Within r2SCAN, K2Ga2As2O7 (space group P-3m1, trigonal) is found to have a principal component of the electric field gradient at the potassium site of 1.09 ×10²¹ V/m², an EFG asymmetry parameter η at the K site of 0.00, a K NQCC (absolute value) of 1.58 MHz, a K NQR frequency ν_NQR (highest line) of 0.792 MHz, a principal component of the electric field gradient at the gallium site of -3.46 ×10²¹ V/m² and an EFG asymmetry parameter η at the Ga site of 0.00. Within r2SCAN+rVV10 shifted to the HSE06 gap, KNbBr6 (space group F-43m) is found to have a long-wavelength refractive index of 2.18, a high-frequency dielectric constant of 4.75, a refractive index at a wavelength of 589 nm of 2.57, a direct optical absorption onset E_onset at 1 μm⁻¹ of 2.27 eV, a computed absorption threshold measured from the band-gap energy of 0.11 eV and a direct optical absorption onset E_onset at 10 μm⁻¹ of 2.65 eV.